DFT results

- α-alumina, Y_Al-V_O complex, defect charge of 0: r2SCAN meta-GGA (remark: such values missed their lab check) initial-state O 1s binding-energy shift from the perfect crystal (one atom 3.1 Å from the defect's centre, the higher in value of 2 sorts there) 0.10 eV, initial-state O 1s binding-energy shift from the perfect crystal (one atom 3.3 Å from the defect's centre, the lower in value of 2 sorts there) 0.03 eV, initial-state O 1s binding-energy shift from the perfect crystal (one atom 3.3 Å from the defect's centre, the higher in value of 2 sorts there) 0.12 eV, initial-state O 1s binding-energy shift from the perfect crystal (one atom 4.9 Å from the defect's centre) -0.24 eV
- HZO (space group Pc, #7), Al_Zr-Ta_Hf complex, 0 charge state, polar o-phase, Hf and Zr ordered on alternate (001) planes: r2SCAN meta-GGA (remark: such values missed their lab check) initial-state O 1s binding-energy shift from the perfect crystal (one atom 4.0 Å from the defect's centre) 0.22 eV